compound  space group  system  theory  N(E) within ~0.4 eV of E$_{F}$ [states/eV per atom]  spin polarization near E$_{F}$ [%]  total magnetic moment per cell [μ_B]  highest spin magnetic moment among all atomic sites [μ_B]
NbMoCo$_{4}$  P$\bar{6}$m2  neutral point defect V$_\text{Nb}$, 36-atom cell  DFT (PBEsol)  1.490  -4.90  8.984  0.797